First-principles data

Formula; Space group; Case; Functional; Remark; Result
non-crystalline Ga-Zn oxide of metal composition Ga:Zn = 2:1; -; "O atom (bonded to 1 Ga and 2 Zn; 3.58 Å from the defect) at interstitial H (charge +1; as a hydroxyl; nearest metals Ga at 2.4 Å, Zn at 2.5 Å, Ga at 2.6 Å, Ga at 3.0 Å and Ga at 3.1 Å)"; LAK on r²SCAN geometries; "such values missed their lab check; a learned potential made the glass; the sign means little, as η is near 1"; quadrupole coupling C_Q of ¹⁷O 4.19 MHz
diamond cubic Si; Fd-3m; Al on Si's site next to Te on Si's site, in its lowest form at each charge; hybrid DFT (HSE06); -; "relaxation volume (charge +1, Fermi level at the valence band top) 17.4 Å³; relaxation volume (charge +1, Fermi level at the conduction band bottom) 14.6 Å³; slope of the formation energy with tensile biaxial strain in the (001) plane (charge +1, Fermi level at the valence band top) -134 meV/%; slope of the formation energy with tensile strain under uniaxial stress along [110] (charge +1, Fermi level at the valence band top, minimum over orientations) -68 meV/%; slope of the formation energy with tensile strain under uniaxial stress along [110] (charge +1, Fermi level at the valence band top, maximum over orientations) -57 meV/%"
a-Hf0.5Zr0.5O2 on a-SiO2; -; "O atom (bonded to 3 Hf at 2.04 to 2.14 Å; 2.1 Å from the defect's centre; 4.3 Å into the amorphous Hf0.5Zr0.5O2 from the interface) at interstitial H (charge +2; spin moment 1 μB; 5.0 Å into the amorphous Hf0.5Zr0.5O2 from the interface) in a stack"; HSE06 ΔSCF; "atoms' shifts narrowly missed their lab check; one small model of the interface; the mean of any spin-split line"; core-level O 1s binding-energy shift (relative to the same atom without the defect) 0.53 eV
breaking of the Si-O bond in a cluster model of SiO2, Si(OH)3-OSi(OH)2F, on reaction with OH⁻ in the aqueous phase; -; associative attack at 1 molar etchant, with 3 more water molecules included explicitly; r²SCAN-D4/SMD//B3LYP-D4; this method missed its lab check; "Gibbs energy of the reactant complex relative to the separated reactants (25 °C) -51.0 kJ/mol; Gibbs energy of the first transition state relative to the separated reactants (Si-O forms and 2 H transfers, 25 °C) 7.5 kJ/mol; Gibbs energy of the intermediate relative to the separated reactants (adduct, 25 °C) -10.5 kJ/mol; Gibbs energy of the second transition state relative to the separated reactants (Si-O breaks, 25 °C) 8.5 kJ/mol; Gibbs energy of the product complex relative to the separated reactants (25 °C) -35.0 kJ/mol"
interstitial B at the coincidence interface of B20 CoSi(001) with Ta-terminated WC-type TaN(0001); -; one solute atom per 1.54 nm², matched at 8:21 surface cells, rotated by 0°, TaN strained by -0.5% and -1.5%; RPBE; "not checked against measurements; an idealized interface, with no sites tried inside the TaN; the interface was relaxed in a higher electronic state"; segregation energy from an interstitial site in bulk CoSi (negative if bound) (most stable site) -2.54 eV
free-standing Hf0.5Zr0.5O2 slab (parent phase: tetragonal P42/nmc, orientation: (100), cation layers: 5); -; orientation given in the axes of a 3.6 × 3.6 × 5.2 Å cell, Hf planes alternating with Zr planes, both faces clean; one-shot HSE06 on r²SCAN+rVV10 orbitals and geometries; "not checked against measurements; it may have no barrier to the lower form; only metastable"; "surface energy (mean of both faces) 1.55 J/m²; energy relative to the bulk monoclinic (P21/c) phase 845.3 meV per cation"
GaP; P6_3mc; wurtzite-type, stretched along [0001] with transverse and shear stresses relaxed to zero; RPBE; the same calculation in r2SCAN missed its lab check; ideal tensile strength (first peak of the true stress) 12.5 GPa
hafnon (HfSiO4); -; manganese-on-hafnium substitution, N↑ − N↓ equivalent to 3 μB at q = 0 and 4 μB at q = -1; r²SCAN + one-dimensional multiphonon theory with HSE06 coupling; "from an extrapolated curve; other routes probably dominate; such values missed their lab check badly, and real capture can be far faster"; direct multiphonon capture cross-section at 300 K (hole capture at charge -1) 5.1e-19 cm²
zinc-blende CdTe; F-43m; Ti on Cd's site; DD-RSH-CAM; "spin-orbit coupling matters here, and is left out; less sure for a partly filled d or f shell; this method missed its lab check"; "transition level above valence band (+1/0) 0.68 eV; transition level below conduction band (+1/0) 1.29 eV"
monoclinic HfO2; P2_1/c; defect pair of a calcium-on-hafnium substitution and a tungsten-on-hafnium substitution, charge -1, spin 1/2, about C1 symmetry, nucleus: Hf with 7 O at 2.04 to 2.23 Å, 3.41 Å from the atom with the most spin; DD-PBE0 on HSE06 geometries; "hardly checked against measurements for such a metal; the isotropic part lacks core polarization"; "isotropic ¹⁷⁷Hf hyperfine coupling a 25.4 MHz; axial ¹⁷⁷Hf hyperfine coupling b (A∥ = a + 2b) 0.82 MHz"
surface reaction CH3CHCH2* → CH2CHCH2* + H* over IrSi(011), Si-terminated, axes b < a < c, with a preadsorbed Cl density of 5.1 per nm²; -; lateral cell area: 1.57 nm²; rev-vdW-DF2; "this method missed its lab check on clean surfaces' barriers; the layer rearranges into a higher form than its reference, and a lower one may exist"; "activation barrier from the adsorbed reactant 0.48 eV; reverse activation barrier from the separately adsorbed products 0.62 eV; energy of the transition state less that on the clean surface, both relative to the gas 0.40 eV"
Ga interstitial in a-LaAlO3; -; net charge +3, Fermi energy at midgap, cell average over ground-state sites; HSE06 on r²SCAN geometries; "not checked against measurements; a learned potential made the glass; the glass settled further in some cells"; solution energy (against a free Ga atom) -3.13 eV
amorphous In-Ga oxide (In:Ga = 1:1); -; "In atom (bonded to 5 O; 2.91 Å from the defect) at an O vacancy holding one H (charge +1; as H on metal; the missing O was bonded to 2 In and 2 Ga; nearest metals Ga at 2.1 Å, In at 2.2 Å, Ga at 2.4 Å, In at 2.9 Å and In at 3.4 Å)"; LAK on r²SCAN geometries; "such values missed their lab check, which had only other elements; a learned potential made the glass; the structure isn't a minimum in HSE06; the sign means little, as η is near 1"; quadrupole coupling C_Q of ¹¹⁵In -213 MHz
Ru2Al3; I4/mmm; vacancy-mediated aluminum self-diffusion, matrix self-diffusion; PBEsol on r²SCAN geometries; "not checked against measurements; an upper bound; activation energies built on it missed their lab check"; "migration barrier (within the (001) plane) 0.81 eV; upper bound on the migration barrier (in all three dimensions) 3.43 eV"
monoclinic P21/c Hf0.75Zr0.25O2 with 6.25% cation-site La doping and 1.56% of O sites vacant for charge compensation; -; σ = 0, single SQS configuration, Hf23Zr7La2O63; DFT (LDA); not checked against measurements; energy relative to the polar Pca21 phase -18.3 meV per formula unit
Ce(C5H7NO4)(H2O)5⁺ (aq); -; "square antiprismatic, doublet, ligand bound by 1 amine N and 2 carboxyl O; ligand, in any protonation state: L-glutamate"; B3LYP-D4/C-PCM with 12 explicit outer waters; -; "mean bond length from Ce to the ligand's carboxyl O 2.443 Å; mean bond length from Ce to the ligand's amine N 2.691 Å; mean bond length from Ce to water 2.594 Å; number of hydrogen bonds donated to the outer waters 10; number of hydrogen bonds accepted from the outer waters 6"
gas-phase dissociative electron attachment e⁻ + MnCp(CO)(OH2) → Mn(CO)(OH2) + Cp⁻; -; -; ωB97M-V//ωB97X-D3(BJ); "not checked against measurements; a ground state's spin is unsure; spin-contaminated"; thermochemical threshold energy at 0 K 1.57 eV
fluorinated (111) facet of bixbyite-structured Y2O3 carrying 3.1 bridging fluorine atoms per square nanometer, after taking up 2.1 HF per square nanometer; -; removal of one surface atom as H2O(g), A = 1.94 nm² per surface cell; rev-vdW-DF2//r²SCAN+rVV10; "not checked against measurements; an upper bound"; removal energy (at the easiest site found, with any ligands taken from the surface) 1.52 eV
clean C54-TiSi2(001); -; "surface Si atom (bonded to 2 Si and 4 Ti, and to Ru of the adsorbate; level with the adsorbate-free surface's top heavy atom) beside intact adsorbed RuCp2, at a coverage of 0.64/nm²"; PBEsol ΔSCF on r²SCAN+rVV10 geometries; "its lab check passed, but had no case like this; the thin slab distorts; the surface is metastable, as it has a lower form; partly dissociated, with a bond stretched by over 18%; a bond of the surface opens"; "core-level Si 2p3/2 binding energy (from the Fermi level, calibrated to one measured line) 99.20 eV; core-level Si 2p3/2 binding-energy shift (relative to the substrate's own line) 0.05 eV"
monoclinic ZrO2; P21/c; interstitial Ni, charge +2, no free-carrier scattering, 1e20 defects/cm³, averaged over directions; HSE06 (partly with r²SCAN force constants) + T-matrix and Boltzmann transport; "the same calculation in r2SCAN missed its lab check on dopants that give free carriers; the defect's scattering is probably a little low; the host's anharmonic force constants fit less well than usual"; "lattice thermal conductivity at 200 K 14.1 W/(m K); lattice thermal conductivity at 400 K 7.24 W/(m K); lattice thermal conductivity at 600 K 5.13 W/(m K)"
Mo3Si; Pm-3n; vacancy-mediated osmium diffusion, at a Mo lattice site with a paired Mo vacancy, rich limits bounded by the pure elements or by spontaneously forming vacancies, no competing compounds included; PBEsol on r²SCAN geometries; "the same calculation in r2SCAN missed its lab check; an upper bound; diffusion in real samples may be far faster"; "activation energy of diffusion with equilibrium vacancies (Mo-rich) 4.88 eV; activation energy of diffusion with equilibrium vacancies (Si-rich) 4.38 eV"
non-crystalline In-Zn oxide of metal composition In:Zn = 1:5; -; "O atom (bonded to 4 Zn; 2.07 Å from the defect) at interstitial H (charge +1; as a hydroxyl; nearest metals Zn at 2.4 Å, Zn at 2.5 Å, Zn at 2.5 Å, Zn at 2.6 Å and Zn at 2.6 Å)"; DFT (r2SCAN); "such values missed their lab check; a learned potential made the glass; includes a lasting rearrangement of the glass"; "quadrupole coupling C_Q of ¹⁷O 2.72 MHz; field-gradient asymmetry η 0.20"
amorphous phase of La2O3; -; reaction La-O + CH3OH → La-OCH3 + H-O of one molecule with one La-O bond, a single bond of length 2.37 Å selected for low TS energy, target La bound to 5 O, departing O bound to 4 La at 103°, 112° and 139° from the bond; r²SCAN+rVV10; "this method missed its lab check on reaction energies; a learned potential made the glass; other bonds change too; the search is unsure in glasses with a metal; the molecule falls apart with no barrier; the attacked bond doesn't fully break"; reaction energy (from the free gas and the empty glass, negative if favourable) -0.83 eV
interstitial Nb in a-SiN:H with 20 at.% H; -; charge state q = 0, arithmetic mean over cells; DFT (r2SCAN); "not checked against measurements; the glass is a bond-switching model; a lower path may be missing; charge or spin leaves the guest in some cells"; barrier to migrate 10 Å from its lowest site 3.83 eV